First-principles data

Ti [P6_3/mmc], Ag diffusing by the vacancy mechanism, occupying the Ti lattice site, associated with a missing Ti atom by r2SCAN (remark: not checked against measurements) → migration barrier within the (001) plane 0.82 eV, upper bound on the 3D migration barrier 1.02 eV, highest transition-state energy among the impurity hops, referenced to the ground-state impurity–vacancy complex 0.82 eV, solute–vacancy binding energy (positive = attractive) 0.21 eV